DFT-r2SCAN gives Sb2SeS2 (P21) an ε∞ (r2SCAN) of 8.17.
DFT-r2SCAN predicts that AuPS4 (P-1) has an ε∞ (r2SCAN) of 5.59.
DFT-r2SCAN predicts that BaB2O4 (P21/c) has an ε∞ (r2SCAN) of 2.91.
DFT-r2SCAN predicts that LiSiBO4 (R3) has an ε∞ (r2SCAN) of 2.64.
DFT-r2SCAN gives Tl3VO4 (Imm2) an ε∞ (r2SCAN) of 5.20.
DFT-r2SCAN gives K2SeBr6 (Fm-3m) an ε∞ (r2SCAN) of 4.48.
DFT-r2SCAN gives (NH4)2(Br2)Br2 (I4/mmm) an ε∞ (r2SCAN) of 4.13.
DFT-r2SCAN predicts that KLi2AuO2 (Pnnm) has an ε∞ (r2SCAN) of 3.97.
DFT-r2SCAN gives Y2Th2O7 (R-3m) an ε∞ (r2SCAN) of 4.37.
DFT-r2SCAN predicts that CsNaS (P4/nmm) has an ε∞ (r2SCAN) of 3.61.
DFT-r2SCAN predicts that K2NaGaP2 (Ibam) has an ε∞ (r2SCAN) of 5.75.
DFT-r2SCAN gives ThZrO4 (P2/c) an ε∞ (r2SCAN) of 4.57.
DFT-r2SCAN gives TlBi2O4Br (P4/mmm) an ε∞ (r2SCAN) of 5.91.
DFT-r2SCAN predicts that Pb7Th3Si6O25 (P1) has an ε∞ (r2SCAN) of 4.09.
DFT-r2SCAN predicts that CaBeF4 (I41/a) has an ε∞ (r2SCAN) of 2.14.
DFT-r2SCAN predicts that Tl2HfF6 (C2/c) has an ε∞ (r2SCAN) of 3.27.
DFT-r2SCAN predicts that BaCu2ThSe4 (P-3m1) has an ε∞ (r2SCAN) of 8.99.
DFT-r2SCAN gives Li2Pd3O7 (C2/m) an ε∞ (r2SCAN) of 7.24.
DFT-r2SCAN predicts that Li7MgN3 (R-3m) has an ε∞ (r2SCAN) of 4.76.
DFT-r2SCAN gives BeSiO3 (Cc) an ε∞ (r2SCAN) of 2.56.
DFT-r2SCAN gives Mg2Cd2SeS3 (P-4m2) an ε∞ (r2SCAN) of 4.77.
DFT-r2SCAN predicts that BaCuNbSe4 (I-4) has an ε∞ (r2SCAN) of 7.48.
DFT-r2SCAN gives MgTe2O5 (Pbcn) an ε∞ (r2SCAN) of 4.17.
DFT-r2SCAN predicts that Na2ThS3 (C2/m) has an ε∞ (r2SCAN) of 4.54.